First-principles data

[r²SCAN] Rb2CdO2 [I4/mmm], (110) surface: valence band maximum below the vacuum level = 4.01 eV
[r2SCAN+rVV10] beta-MgCl2 [P-3m1, trigonal], (0001) surface: valence band maximum below the vacuum level = 8.46 eV
[r²SCAN] GaN [P4_2/mnm, tetragonal], (100) surface: valence band maximum below the vacuum level = 5.75 eV; vs expt.: GaN (P63mc): ionisation energy 7.5 eV (p-type; sum of electron affinity and band gap)
[r²SCAN] InAlO3 [Pnma], (100) surface: valence band maximum below the vacuum level = 7.60 eV
[r²SCAN] UDyO4 [I4_1/amd, tetragonal], (112) surface (remark: 4f levels left out): valence band maximum below the vacuum level = 4.36 eV
[r2SCAN+rVV10] ZnLaPO [P4/nmm, tetragonal], (102) surface: valence band maximum below the vacuum level = 3.92 eV
[r²SCAN] NbNa2Si4O11 [I4/m, tetragonal], (100) surface: valence band maximum below the vacuum level = 5.69 eV
[r²SCAN] AlBiTeO6 [P312, trigonal], (0001) surface: valence band maximum below the vacuum level = 5.51 eV